DFT results

At the r2SCAN+rVV10 level, a single W adatom on monolayer MoTe2 shows a distance to the nearest Te atom (at the easiest hop's saddle) of 2.82 Å, a height above the clean surface's outermost atom (at the easiest hop's saddle) of 2.16 Å, a Bader charge (at the easiest hop's saddle) of 0.22 e and a magnitude of its Hirshfeld spin moment (at the easiest hop's saddle) of 4.78 μB.